Simulation summary

At the DD-r2SCANH with spin-orbit coupling level, AuK2Sb [Cmcm] shows a theoretical electronic band gap of 1.72 eV.
At the r2SCAN level, Li2BaPb [F-43m] shows a V/N of 30.5 Å3/atom.